Simulation summary

crystal, theory, remark, "Zr–C distance in the transition state, breaking bond [angstrom]", "absolute value of the transition-state imaginary frequency, frozen slab [cm⁻¹]", net Bader charge on the adsorbate in the activated complex [e], zero-point energy correction to the forward activation energy [eV]
reaction Zr(CH3O)(MeCp)2(CH3)* → Zr(CH3O)(MeCp)(CH3)* + (MeCp)* on Al-terminated D023-ZrAl3(110), rev-vdW-DF2, the saddle is mainly another motion than the bond's breaking, 2.41, 85, -0.73, -0.05